Computed values

When Zr substituting for Sc (14-fold site) in Sc3VRu4 (P4/mmm) (1 in 12) is calculated with PBEsol, the substitution energy is -0.29 eV.
We ran rMS-RPBEl on Mg6VFeO8 (magnesium vanadium iron oxide) (P4/mmm) (remark: doubtful: the cells may differ in a second way, such as a distortion that only some of them made, so their differences needn't come from the stated change) and found that its electronic density of states near the Fermi level (within about 0.4 eV) is 0.240 states/eV per atom and its spin polarization P close to the Fermi level is -10.26 %.
When ordered Zr4Mo0.5W0.5Ge3 (I-42m) is calculated with r2SCAN, the average volume per atom is 18.5 Å3/atom.
When a neutral interstitial oxygen atom in Rb4AuBr3 (rubidium gold bromide) (Cmmm) (32-atom cell, from the pure elements) is calculated with LDA (remark: doubtful: it includes the strain energy of another functional's geometry), the formation enthalpy is -1.68 eV.
We ran HSE06 on a (100)-oriented surface of La2Rh2Pd intermetallic (P4/mbm) (11.0 Å film) and found that its electronic density of states near the Fermi level (within about 0.2 eV) is 0.319 states/eV per atom.
When a (100)-oriented surface of ordered InAs0.2Sb0.8 (I-4) (20.3 Å film) is calculated with MACE-MPA-0+D3(BJ) (machine-learned potential), the surface energy σ is 0.67 J m-2.
When a (001) film of BiF2Cl (about 14 Å thick (on the ordered crystal's own axes), with Br for the outermost F) is calculated with HSE06, the calculated band gap is 3.97 eV.
When a neutral lead-on-selenium antisite (site 1 of 3) in ordered Pb2CdSe2.5Te0.5 (P-3m1) (36-atom cell, from the pure elements) is calculated with PET-OMat-S (machine-learned potential), the formation enthalpy is 2.08 eV.
When SrMg2Zn2Ge2 (strontium magnesium zinc germanide) (R-3m) is calculated with HSE12s, the electronic density of states near the Fermi level (within about 0.4 eV) is 0.176 states/eV per atom.
We ran PBEsol on InGa3AsBiSb2 (Fmm2) and found that its formation energy per atom is -0.08 eV/atom.
When an indium atom occupying a tin lattice site in VSnO2 (vanadium tin oxide) (R-3m) (1 in 7) is calculated with HSE06 (remark: doubtful: the cell isn't fully relaxed), the substitution energy is -0.59 eV.
We ran r2SCAN on a neutral cobalt monovacancy in ZrRuCo2B (zirconium ruthenium cobalt boride) (P4/mmm) (30-atom cell, from the pure elements) and found that its formation enthalpy is 0.75 eV.
When a sheet of InGaS2 (Cm) (3 layers) is calculated with r2SCAN+D3(BJ) (remark: doubtful), the electron affinity χ is 3.65 eV.
We ran r2SCAN on a (100)-oriented surface of HgSe (mercury selenide) (Pmn2_1) (15.8 Å film) and found that its E_vac − E_VBM is 5.32 eV. Experimentally, HgSe (F-43m) has an ionisation energy of 5.8 eV (photoelectric threshold).
When Ca5As4P4 (C2/m) is calculated with r2SCAN-L, the m_e* is 0.50 m_0.
When a hafnium atom occupying a titanium lattice site in Ti2WRu6Al3 intermetallic (P-3m1) (1 in 6) is calculated with SCAN+rVV10, the electronic density of states near the Fermi level (within about 0.4 eV) is 0.488 states/eV per atom.
When a 2D form of MnTeMoO6 (P2_12_12) (2 layers) is calculated with HSE06 (remark: not the ground state), the calculated band gap is 2.90 eV.
When Ru12AlGa2 intermetallic (I4/m) is calculated with r2SCAN, the calculated band gap is 0.00 eV.
We ran r2SCAN on a mercury atom occupying a gold lattice site (next to 2 Au, 3 In and 4 Sb) in Au4In3Sb (gold indium antimonide) (Pmm2) (1 in 16) and found that its electronic density of states near the Fermi level (within about 0.4 eV) is 0.318 states/eV per atom.
We ran PBEsol on a neutral tin monovacancy in MnSn2SbO8 (Cmmm) (24-atom cell, from the pure elements) and found that its formation enthalpy is 6.59 eV.
We ran HSE12 on a neutral arsenic monovacancy (site 4 of 4) in ordered AlAs0.8Sb0.2 (Cm) (50-atom cell) and found that its calculated widest gap in the density of states around E_F is 0.883 eV, its calculated energy of the lowest unoccupied state relative to the highest occupied state is 0.883 eV, its total spin moment m_s of the cell is 1 μB and its maximum spin magnetic moment on a single atom is 0.094 μB.
When a (11-20)-oriented surface of BaMoSbO6 (P312) (8.1 Å film) is calculated with r2SCAN, the surface energy σ is 0.55 J m-2.
When a (010)-oriented surface of Y2Hf2N3 (yttrium hafnium nitride) (C2/m) (8.4 Å film) is calculated with HSE06 (remark: doubtful: it includes the strain energy of another functional's geometry), the surface energy σ is 1.90 J m-2.
When a neutral scandium monovacancy (next to 5 Bi and 1 Te) in Sc5Bi4Te (scandium bismuth telluride) (I4/m) (30-atom cell) is calculated with r2SCAN, the mean outward relaxation of the nearest neighbours around the defect is -0.040 Å and the largest displacement magnitude among host-lattice atoms is 0.064 Å.
We ran PBEsol0 on ordered HfTi2Si0.5Ge0.5O8 (Immm) and found that its strong-absorption onset (α = 10 μm⁻¹) is 5.182 eV, its reflectance at 589 nm is 13.68 %, its refractive index n (λ = 589 nm) is 2.174, its k (589 nm) is 0.000, its refractive index n (λ = 193 nm) is 2.269 and its k (193 nm) is 1.464.
When MgHgZn6S4Te4 (Pm) is calculated with vdW-DF-cx (remark: doubtful: it includes the strain energy of another functional's geometry), the formation energy per atom is -0.58 eV/atom.
We ran PBEsol on the (101) surface of Sc2NbSi2 (P4/mbm) (13.0 Å film) and found that its electronic density of states near the Fermi level (within about 0.2 eV) is 0.844 states/eV per atom.
When a (100)-oriented surface of Ag4Al5 intermetallic (P-1) (4.0 Å film) is calculated with r2SCAN, the electronic density of states near the Fermi level (within about 0.2 eV) is 0.476 states/eV per atom.
When a hafnium atom occupying a cobalt lattice site in L12 TaCo3 (1 in 24) is calculated with HSE12s, the electronic density of states near the Fermi level (within about 0.4 eV) is 0.263 states/eV per atom.
We ran r2SCAN+D3(BJ)-ATM on In5GaAlP7 (R3m) and found that its calculated widest gap in the density of states around E_F is 1.063 eV and its calculated energy of the lowest unoccupied state relative to the highest occupied state is 1.063 eV.
When a (100)-oriented surface of LaYBC2 (I4mm) (9.4 Å film) is calculated with BEEF-vdW, the electronic density of states near the Fermi level (within about 0.2 eV) is 0.557 states/eV per atom.
We ran PBEsol on a chlorine atom occupying a fluorine lattice site in MgVF6 (magnesium vanadium fluoride) (R-3) (1 in 24) (remark: doubtful: the cells may differ in a second way, such as a distortion that only some of them made, so their differences needn't come from the stated change) and found that its electronic density of states near the Fermi level (within about 0.4 eV) is 0.494 states/eV per atom.